Calculated properties

Q: What does r²SCAN+rVV10//rev-vdW-DF2 give for the surface reaction CH₂CH(CH₂)O* + O* ⟶ CH₂CH(CH)O* + OH* on the Ir(100) slab (remark: the same calculation in rev-vdW-DF2 missed its lab check)?
A: The activation barrier from reactants adsorbed at infinite separation is 1.03 eV.

Q: What does r²SCAN+rVV10//rev-vdW-DF2 give for cyclo[C(CH₃)(O)CHCHCHCH]* + O* → cyclo[C(CH₃)(O)CHCCHCH]* + OH* on Rh(100) (remark: the same calculation in rev-vdW-DF2 missed its lab check)?
A: The activation barrier from reactants adsorbed at infinite separation is 1.53 eV.

Task: estimate the r²SCAN+rVV10//rev-vdW-DF2 result for the reaction MoCp2Cl2* + H* → MoCpCl2* + CpH* on Mo(110) (remark: the same calculation in rev-vdW-DF2 missed its lab check; the barrier may be far too high, as the path may not begin at the reactant's lowest pose; only an estimate, as no saddle converged; further bonds break past the saddle).
Answer: activation barrier from reactants adsorbed at infinite separation 0.97 eV

Q: What does r²SCAN+rVV10//rev-vdW-DF2 give for the reaction MoCl4* + H* → MoCl3* + HCl* on Si-terminated Mo3Si(110) precovered with 14.8 H per nm² (1.35 nm² cell) (remark: the same calculation in rev-vdW-DF2 missed its lab check on clean surfaces' barriers; an adsorbed state may be short-lived; the layer rearranges into a higher form than its reference, and a lower one may exist; the barrier may be too low, as DFT didn't follow the whole path; only an estimate, as no saddle converged)?
A: The activation barrier from reactants adsorbed at infinite separation is 2.97 eV.

Q: What does rev-vdW-DF2 give for ZrCpCl3* + AlH₃* → ZrCpCl2* + AlH₃Cl* on Al-terminated D0_23-ZrAl₃(110) (remark: this method missed its lab check; the saddle is mainly another motion than the bond's breaking; further bonds break past the saddle)?
A: The activation barrier from reactants adsorbed at infinite separation is 0.51 eV.

Task: estimate the rev-vdW-DF2 result for the reaction H2* + F* → HF* + H* on Ru/Si-terminated CsCl-type RuSi(110) precovered with 15.4 F per nm² (surface cell area 0.97 nm²) (remark: this method missed its lab check on clean surfaces' barriers; the surface itself rearranges; the layer rearranges into a lower form than its reference; an adsorbed state may be short-lived; the layer has a lower arrangement that the search missed; the search may have missed a lower arrangement of the layer; may include a further rebuilding of the surface; the layer is metastable).
Answer: activation barrier from reactants adsorbed at infinite separation 0.31 eV and Ea,rev (from separately adsorbed products) 1.01 eV

Task: estimate the RPBE//rev-vdW-DF2 result for the reaction HfCp2Cl2* + SiCl3* → HfCp2Cl* + SiCl4* on Si-terminated HfSi(210) (axes b < c < a) (remark: only an estimate, as no saddle converged; further bonds break past the saddle; the top lies below the separated reactants or products).
Answer: activation barrier from reactants adsorbed at infinite separation 1.63 eV

Task: estimate the r²SCAN+rVV10//rev-vdW-DF2 result for the reaction Ni(CH2CHCH2)(Cp)* + O* → Ni(Cp)* + CH2CHCH2O* on Ni(111) (remark: the same calculation in rev-vdW-DF2 missed its lab check; the path may rise further; only an estimate, as no saddle converged).
Answer: activation barrier from reactants adsorbed at infinite separation 0.24 eV

Q: What does rev-vdW-DF2 give for TiI₄* + SiI₃* → TiI₃* + SiI₄* on the Si-terminated C49-TiSi₂(021) surface, Miller indices referred to axes a < c < b (remark: this method missed its lab check; the surface itself rearranges; an adsorbate has partly split; close to its periodic image, so may depend on the cell's size; further bonds break past the saddle; the top lies below the separated reactants or products)?
A: The activation barrier from reactants adsorbed at infinite separation is 0.72 eV.

Q: What does r²SCAN+rVV10//rev-vdW-DF2 give for the reaction ZrCpCl3* + SiCl3* → ZrCpCl2* + SiCl4* on Si-terminated ZrSi2(021) (axes c < a < b) (remark: the same calculation in rev-vdW-DF2 missed its lab check; only an estimate, as no saddle converged; further bonds break past the saddle)?
A: The activation barrier from reactants adsorbed at infinite separation is 0.77 eV.

Task: estimate the rev-vdW-DF2 result for the reaction Pt(CH3)2(cod)* + O* → Pt(CH3)2* + cyclo[CH(O)CH2CH2CHCHCH2CH2CH]* on Pt(111) (cod: 1,5-cyclooctadiene) (remark: this method missed its lab check; only an estimate, as no saddle converged).
Answer: activation barrier from reactants adsorbed at infinite separation 1.55 eV

Task: estimate the RPBE//rev-vdW-DF2 result for the reaction Ti(N(CH3)2)3(Cp)* + H* → Ti(N(CH3)2)2(Cp)* + HN(CH3)2* on Si-terminated TiSi(210) (axes b < c < a) (remark: only an estimate, as no saddle converged; further bonds break past the saddle).
Answer: activation barrier from reactants adsorbed at infinite separation 2.15 eV

Task: estimate the rev-vdW-DF2 result for the reaction Ru(cymene)(chd)* + O* → Ru(cyclo[CH2CHCHCHCHCH])(cymene)* + OH* on Ru(0001) precovered with 5.0 O per nm² (1.59 nm² cell, chd: 1,3-cyclohexadiene, cymene: p-cymene) (remark: this method missed its lab check on clean surfaces' barriers).
Answer: activation barrier from reactants adsorbed at infinite separation 1.23 eV

Task: estimate the r²SCAN+rVV10//rev-vdW-DF2 result for the reaction CoCp2* + O* → Co(Cp)* + cyclo[CH(O)CHCHCHCH]* on Co(0001) (remark: the same calculation in rev-vdW-DF2 missed its lab check; its magnetic state may differ from rev-vdW-DF2's; only an estimate, as no saddle converged).
Answer: activation barrier from reactants adsorbed at infinite separation 0.95 eV

Task: estimate the RPBE//rev-vdW-DF2 result for the reaction TiCpCl3* + SiI3* → TiCpCl2* + SiClI3* on Si/Ti-terminated Ti5Si3(0001) (remark: the program warned about an electronic state; the path may rise further; a much lower path may exist; only an estimate, as no saddle converged; further bonds break past the saddle).
Answer: activation barrier from reactants adsorbed at infinite separation 1.90 eV

Q: What does r²SCAN+rVV10//rev-vdW-DF2 give for the reaction Ti(N(CH3)2)2Cl2* + H* → Ti(N(CH3)2)2Cl* + HCl* on Al-terminated Al3Ti(110) precovered with 17.1 H per nm² (surface cell area 1.4 nm²) (remark: the same calculation in rev-vdW-DF2 missed its lab check on clean surfaces' barriers; the layer rearranges into a higher form than its reference, and a lower one may exist; the search may have missed a lower arrangement of the layer; only an estimate, as no saddle converged)?
A: The activation barrier from reactants adsorbed at infinite separation is 2.55 eV and the ETS(covered) − ETS(clean), both relative to the gas phase is 1.43 eV.

Task: estimate the rev-vdW-DF2 result for the MoH₂* + H* → MoH* + H₂* step on the (110) facet of tetragonal-phase MoSi₂ with Mo/Si termination (remark: this method missed its lab check; the saddle has no imaginary mode on a rigid slab).
Answer: activation barrier from reactants adsorbed at infinite separation 0.63 eV

Q: What does optB88-vdW//rev-vdW-DF2 give for the reaction HfCp(NH)Cl2* + H* → HfCp(NH)Cl* + HCl* on Hf/N-terminated HfN(100) (remark: the same calculation in rev-vdW-DF2 missed its lab check; the surface itself rearranges; freeing the products takes more than this barrier; only an estimate, as no saddle converged; a reactant or product has no intact minimum)?
A: The activation barrier from reactants adsorbed at infinite separation is 2.09 eV.

Task: estimate the RPBE//rev-vdW-DF2 result for the reaction Ta((CH3)3CN)(N(CH3)2)2N* + H* → Ta((CH3)3CN)(N(CH3)2)N* + HN(CH3)2* on N-terminated ε-TaN(10-11).
Answer: activation barrier from reactants adsorbed at infinite separation 2.23 eV

Q: What does optB88-vdW//rev-vdW-DF2 give for the reaction CoCl₂* + SiI₃* → CoCl* + SiClI₃* on the Co/Si-terminated CoSi₂(110) surface (remark: the same calculation in rev-vdW-DF2 missed its lab check; close to its periodic image, so may depend on the cell's size; only an estimate, as no saddle converged)?
A: The activation barrier from reactants adsorbed at infinite separation is 1.00 eV.

Task: estimate the r²SCAN+rVV10//rev-vdW-DF2 result for Ni(CH₂CHCH₂)₂* + H* → Ni(CH₂CHCH₂)* + CH₃CHCH₂* on NiSi(010) (axes b < a < c) with mixed Ni/Si termination (remark: the same calculation in rev-vdW-DF2 missed its lab check; a much lower path may exist; only an estimate, as no saddle converged).
Answer: activation barrier from reactants adsorbed at infinite separation 2.29 eV

Q: What does optB88-vdW//rev-vdW-DF2 give for the reaction Ni(tmeda)Cl2* + Al(CH3)2* → Ni(tmeda)Cl* + Al(CH3)2Cl* on Al-terminated NiAl(100) (tmeda: tetramethylethylenediamine) (remark: the same calculation in rev-vdW-DF2 missed its lab check; the barrier may be far too high, as the path may not begin at the reactant's lowest pose; only an estimate, as no saddle converged)?
A: The activation barrier from reactants adsorbed at infinite separation is 0.89 eV.